Computed values

Task: estimate the hybrid DFT (HSE06) result for an Al-site vacancy paired with a Hf atom occupying an Al lattice site (V_Al–Hf_Al) in α-aluminum oxide [R-3c] (charge +1, spin 3/2, about C1 symmetry, nucleus: O with 3 Al at 1.89 to 1.95 Å, 3.23 Å from the atom with the most spin) (remark: the ground state is unsure).
Answer: ¹⁷O hyperfine coupling (Axx + Ayy + Azz)/3 -17.0 MHz, uniaxial hyperfine constant b of the oxygen-17 nucleus (A∥ = a + 2b) -40.9 MHz, eQV_zz/h at the ¹⁷O nucleus -13.2 MHz, asymmetry of the EFG tensor 0.24, net unpaired spin inside the atomic Voronoi polyhedron 0.799 electrons and local s-channel spin population (PAW-sphere projection) 0.012 electrons

Q: What does DD-PBE0 on HSE06 geometries give for a W atom occupying a Hf lattice site paired with a Sn atom occupying a Hf lattice site (W_Hf–Sn_Hf) in monoclinic hafnia [P2_1/c] (charge 0, spin 1, about C1 symmetry, nucleus: O with 1 W at 2.04 Å, 1 Hf at 2.05 Å and 1 Sn at 2.10 Å, 2.04 Å from the atom with the most spin)?
A: The ¹⁷O hyperfine coupling (Axx + Ayy + Azz)/3 is 1.67 MHz, the uniaxial hyperfine constant b of the oxygen-17 nucleus (A∥ = a + 2b) is -4.15 MHz, the eQV_zz/h at the ¹⁷O nucleus is 3.32 MHz and the net unpaired spin inside the atomic Voronoi polyhedron is 0.084 electrons.

Q: What does PBEsol on HSE06 geometries give for a Ru atom occupying a Zr lattice site (Ru_Zr) in monoclinic zirconium dioxide [P2_1/c] (charge 0, spin 1, about C1 symmetry, nucleus: O with 1 Ru at 1.98 Å and 2 Zr at 2.07 to 2.09 Å, 1.98 Å from the atom with the most spin)?
A: The ¹⁷O hyperfine coupling (Axx + Ayy + Azz)/3 is -1.04 MHz, the uniaxial hyperfine constant b of the oxygen-17 nucleus (A∥ = a + 2b) is -3.05 MHz, the eQV_zz/h at the ¹⁷O nucleus is -4.27 MHz and the net unpaired spin inside the atomic Voronoi polyhedron is 0.024 electrons.